Q: What does r²SCAN+rVV10 give for H6K2O6Pd (R-3)?
A: The average volume per atom is 10 Å³/atom.

Q: What does r2SCAN give for Rb2PtH3Br3 (P31m)?
A: The average volume per atom is 25 Å³/atom.